Simulation summary

Within r2SCAN-D4//ωB97X-D3(BJ), gaseous SiF3(OCH2CF3) (name: trifluoro(2,2,2-trifluoroethoxy)silane) (remark: not checked against measurements; the ion is at best metastable) is found to have an AEA of -0.07 eV and a vertical detachment energy (VDE) of the anion of 2.53 eV.
Within ωB97M(2)//PBE0-D3(BJ), the gas-phase reaction SiH3(NiPr2) → SiH4 + iPrN=CMe2 (remark: not checked against measurements) is found to have a molar enthalpy of reaction, Δ_rH_m, at 298 K of 105.5 kJ mol⁻¹.
PH3* → PH2* + H* on Ni/Si-terminated NiSi(111) was studied in optB88-vdW//rev-vdW-DF2 (remark: the same calculation in rev-vdW-DF2 missed its lab check), where its forward barrier E_a,fwd, referenced to the adsorbed reactant equals 0.41 eV and its apparent activation energy relative to the gas-phase reactant equals -0.37 eV.
Within ωB97M-V/SMD//B3LYP-D4, the aqueous cleavage of the In-O bond of [In(OH)3-OSi(OH)3]⁻ (a cluster model of a silicate of In) by HF with H3O⁺ (reactants plus 3 explicit H2O, preformed etchant complex conc. 1 M, incoming group attaches to the metal first) (remark: this method missed its lab check; the metal has fewer neighbors than in many solids, so may react far more easily than its film; the metal may hold too few waters; ωB97M-V's barriers on metals are below measured ones; forms with a further bridge, which can be much lower, were left out) is found to have a gas-phase electronic contribution to ΔG‡ at 25 °C of 29.3 kJ mol⁻¹, a continuum solvation contribution to the Gibbs energy of activation at 25 °C of 11.4 kJ mol⁻¹, a zero-point energy contribution to the Gibbs free energy of activation at 25 °C of -5.0 kJ mol⁻¹, a thermal enthalpy component of the free energy barrier at 25 °C of -1.3 kJ mol⁻¹ and a −TΔS contribution to ΔG‡ at 25 °C of 2.1 kJ mol⁻¹.
An O atom (bonded to 1 Ga and 3 Zn; 2.98 Å from the defect) at interstitial H (charge -1; as H on metal; nearest metals Zn at 1.6 Å, Ga at 2.6 Å, Zn at 2.6 Å, Zn at 3.0 Å and Ga at 3.1 Å) in amorphous gallium-zinc oxide (1:1 Ga:Zn) was studied in r²SCAN (remark: such values missed their lab check; a learned potential made the glass; usually not the lowest form at this charge), where its ¹⁷O quadrupole coupling constant (C_Q) equals -2.11 MHz and its EFG asymmetry parameter η equals 0.73.
An In atom (with a share of the trapped electrons; neighbours O at 2.13, 2.31, 2.35 and 2.35 Å; nearest metal Zn at 2.99 Å; 1.78 Å from the defect) at an O vacancy (charge 0; the missing O was bonded to 3 In and 1 Zn; nearest metals In at 1.8 Å, Zn at 1.8 Å, In at 2.5 Å, In at 3.1 Å and Zn at 3.6 Å) in amorphous multicomponent oxide with In, Ga and Zn cations in a mole ratio of 4:2:3 was studied in r2SCAN ΔSCF (remark: not checked against measurements; a learned potential made the glass), where its ΔE_B(In 3d) with respect to the pristine-film In average equals -0.21 eV.
the gas-phase ion-pair formation e⁻ + GaMeI2 → GaMeI⁺ + I⁻ + e⁻ was studied in B2GP-PLYP-D3(BJ)//ωB97X-D3(BJ) (remark: not checked against measurements), where its 0 K thermochemical limit for the reaction equals 6.85 eV.
gaseous CFCl2⁻ (singlet, anion of: dichlorofluoromethyl radical) was studied in ωB97X-D3(BJ), where its harmonic normal-mode frequency no. 1 of 6 counted from the lowest equals 219 cm⁻¹, its harmonic normal-mode frequency no. 2 of 6 counted from the lowest equals 280 cm⁻¹, its harmonic normal-mode frequency no. 3 of 6 counted from the lowest equals 361 cm⁻¹, its harmonic normal-mode frequency no. 4 of 6 counted from the lowest equals 531 cm⁻¹, its harmonic normal-mode frequency no. 5 of 6 counted from the lowest equals 573 cm⁻¹ and its harmonic normal-mode frequency no. 6 of 6 counted from the lowest equals 948 cm⁻¹.
Within r²SCAN, Ta segregated to the coincidence interface between Ru(0001) and Si-terminated 3C-SiC(111) (substituting on the most compressed Ru site, one solute atom per 0.76 nm², matched at 4:3 surface cells, rotated by 30°, SiC strained by 1.4% and 1.4%) (remark: not checked against measurements; an idealized interface, with no sites tried inside the SiC) is found to have a dopant or impurity segregation energy, bulk Ru substitutional site as zero (negative if trapped) of 0.03 eV.
Within transition-state theory on r2SCAN+rVV10, the reaction thiophene → C4H3S* + H* (by C-H scission, with the H going to the surface's N) on clean TiN (100) facet (1.16 nm² surface unit cell, gas-phase pressure of 10 Pa) (remark: this method missed its lab check on sticking probabilities; its electronic state is in doubt; the product can fall back, so it assumes a further step that takes 1 s; with estimated vibrations) is found to have a base-10 logarithm of the per-site net rate in s⁻¹ at 150 °C, assuming no competing reactions of -15.6, a base-10 logarithm of the per-site net rate in s⁻¹ at 250 °C, assuming no competing reactions of -14.2, a base-10 logarithm of the per-site net rate in s⁻¹ at 350 °C, assuming no competing reactions of -14.0 and a base-10 logarithm of the per-site net rate in s⁻¹ at 450 °C, assuming no competing reactions of -13.9.
Within r2SCAN+rVV10, the etch step *Ti + *OH + HF(g) → *Ti-F + H2O(g) (HF turning OH into H2O, with its F going to Ti; once the site has reacted with 1 HF) on bare tetragonal SrTiO3(001), TiO2-ended (1.21 nm² cell) (remark: not checked against measurements; no saddle was found; the barrier from the intact adsorbed state is unknown) is found to have a reaction barrier with respect to the path's starting point of 0.00 eV and an E_a,overall (largest rise from any state to a later one, incl. desorption) of 0.55 eV.
Within r²SCAN, an O atom (bonded to 4 Zn; 2.64 Å from the defect) at an O vacancy holding one H (charge +1; as H on metal; the missing O was bonded to 4 Zn; nearest metals Zn at 1.7 Å, Zn at 2.1 Å, Zn at 2.8 Å, Zn at 3.2 Å and Zn at 3.6 Å) in amorphous gallium-zinc oxide (1:5 Ga:Zn) (remark: such values missed their lab check; a learned potential made the glass; includes a lasting rearrangement of the glass) is found to have a ¹⁷O quadrupole coupling constant (C_Q) of 1.72 MHz and an EFG asymmetry parameter η of 0.33.
the gas-phase reaction Rh(acac)(C4H6) → Rh(C4H6) + acac (C4H6: butadiene, acac: acetylacetonato) was studied in a collision-limit estimate on ωB97M-V//PBE0-D3(BJ) (remark: not checked against measurements; unsure, as CCSD(T) disagrees), where its log10 of the upper-bound first-order rate constant (s⁻¹) in the high-pressure limit at 200 °C equals -24.2, its log10 of the upper-bound first-order rate constant (s⁻¹) in the high-pressure limit at 300 °C equals -16.2 and its log10 of the upper-bound first-order rate constant (s⁻¹) in the high-pressure limit at 400 °C equals -10.6.
[Ni(C3H4N2)2(H2O)4]2+ in water (octahedral, triplet, ligand bound by 2 ring N, protonated at ring N ×2; ligand, in any protonation state: imidazole) was studied in B3LYP-D4/C-PCM with 12 explicit outer waters, where its average distance between Ni and the coordinating ring N of the ligand equals 2.058 Å, its ⟨r(Ni–OH2)⟩ equals 2.132 Å, its number of hydrogen bonds donated to outer-sphere water molecules equals 9 and its number of hydrogen bonds donated to the solute by outer-shell water molecules equals 1.
Within LAK + Boltzmann transport with a constant mean free path, LaAuBi2 [P4/nmm] (r2SCAN structure) (remark: the same calculation in r2SCAN missed its lab check; without dispersion, so weakly bound layers or chains may lie too far apart; may not be converged; so anisotropic that a polycrystal's value can lie far from the mean) is found to have a single-band carrier concentration at 295 K from the absolute value of the mean R_H of 5.65 ×10²² cm⁻³ and a carrier Hall mobility normalised to a mean free path of 1 nm at 295 K of 0.504 cm2/V·s.
Within HSE, a Nb-for-Mg substitution in periclase (magnesium oxide) is found to have a nearest-neighbour distance d_NN of Nb (neighbour: O), charge +3 of 1.99 Å, a magnitude of the Nb displacement from its lattice site for defect charge +3 of 0.00 Å, a nearest-neighbour distance d_NN of Nb (neighbour: O), charge +2 of 2.00 Å, a magnitude of the Nb displacement from its lattice site for defect charge +2 of 0.00 Å, a nearest-neighbour distance d_NN of Nb (neighbour: O), charge +1 of 2.11 Å and a magnitude of the Nb displacement from its lattice site for defect charge +1 of 0.01 Å.